Computed values

In on Hf's site near the interface of amorphous HfO2 on amorphous In2O3, 2.2 Å into the amorphous HfO2 from interface 1, at a site bonded to 6 O / HSE06 (remark: one site in one model; a metastable level; this method missed its lab check) / (0/-1) charge transition level above the VBM of amorphous In$_2$O$_3$ 1.08 eV / CTL (0/-1) depth below the a-In$_2$O$_3$ CBM 0.96 eV / (0/-1) charge transition level above the VBM of amorphous HfO$_2$ 1.36 eV / CTL (0/-1) depth below the a-HfO$_2$ CBM 4.19 eV